DFT results

Nb (niobium) (space group #229) (sheared along [-1-11] on (123), cell otherwise free to relax) was studied in DFT-r2SCAN, where its distance between the Nb-Nb neighbours that the load stretches most (at 0% shear strain) equals 3.303 Å and its distance between the Nb-Nb neighbours that the load stretches most (at 1.4% shear strain) equals 3.310 Å.